{"formula": "aqueous conversion of [Cu(C2H4NO2)2]⁻ (distorted T-shaped, singlet, ligand bound by 2 amine N and 1 carboxyl O) to [Cu(C2H4NO2)2]⁻ (seesaw, singlet, ligand bound by 2 amine N and 2 carboxyl O)", "case": "ligand, in any protonation state: glycinate", "xc": "LC-ωPBE-D3(BJ)/SMD//B3LYP-D4 with no outer waters", "remark": "not checked against measurements", "ΔG°(25 °C) [kJ/mol]": -1.8}
{"formula": "gas-phase reaction Ge(NMe2)4 → GeH(NMe2)3 + MeN=CH2", "xc": "transition-state theory on ωB97M(2)//PBE0-D3(BJ)", "remark": "not checked against measurements", "decadic logarithm of k∞ in s⁻¹ at a temperature of 200 °C": -20.8, "decadic logarithm of k∞ in s⁻¹ at a temperature of 300 °C": -14.7, "decadic logarithm of k∞ in s⁻¹ at a temperature of 400 °C": -10.4}